{"compound": "(0001)-oriented β-Si3N4 covered by NH2 and NH species at respective areal densities of 6.0 and 6.0 per nm²", "system": "etch step (*N)2(*NH)Si(OH) + HCl(g) → (*N)2(*NH)SiCl + H2O(g) (HCl replacing OH), cell area 1.50 nm²", "method": "transition-state theory on rev-vdW-DF2//r²SCAN+rVV10", "remark": "r2SCAN+rVV10 missed its lab check on barriers; a higher saddle may lie on the way", "log10 of the rate of crossing the barrier in s⁻¹ (from the gas at 1 Torr, per free site, 250 °C)": -11.3, "log10 of the rate of crossing the barrier in s⁻¹ (from the gas at 1 Torr, per free site, 600 °C)": -5.6}
{"compound": "α-cristobalite SiO2(101) with single silanols (one OH per surface Si) at 4.9 per nm²", "system": "reaction O-ZnMe* + O3 → O-Zn(OOOMe)* (oxidant's insertion; following O-H* + ZnMe2 → O-ZnMe* + CH4; the grafted Zn is bonded to one O of the surface), 1.63 nm² supercell", "method": "transition-state theory on rev-vdW-DF2//r²SCAN+rVV10", "remark": "not checked against measurements; a spin crossing wasn't calculated; one determinant describes ozone poorly", "log10 of the rate of crossing the barrier in s⁻¹ (from the gas at 1 Torr, per free site, 300 °C)": 4.8, "log10 of the rate of crossing the barrier in s⁻¹ (from the gas at 1 Torr, per free site, 400 °C)": 4.4}